formula  symmetry  system  functional  specific surface energy [J/m^2]
scandium aluminum nitride ScAlN2  Pmc2_1  (110)-oriented surface, ScAlN2 termination above ScAlN2  r2SCAN  1.72
Rb2HgO2  I4/mmm  (001) surface, ending in Rb over O  r2SCAN  0.24
Na2O2·8H2O  C2/c  (10-1) surface, ending in 2 H over H  r²SCAN+rVV10  0.30
Y-Pd-Ga compound YPdGa  Pnma  (001)-oriented surface, Y termination above Pd  r2SCAN  1.56
geversite (platinum diantimonide)  -  (110)-oriented surface, a half layer of Sb termination above PtSb  r2SCAN  1.12
barium zirconium oxide Ba2Zr7O16  R-3  (11-23)-oriented surface, 2 O termination above 3 O  r2SCAN  0.85
yttrium orthophosphate (YPO4)  P2_1/c  (001)-oriented surface, a half layer of O termination above Y  r2SCAN  0.84
Hf5N2  C2/c  (100) surface, ending in half a plane of Hf over Hf and N  r2SCAN  2.22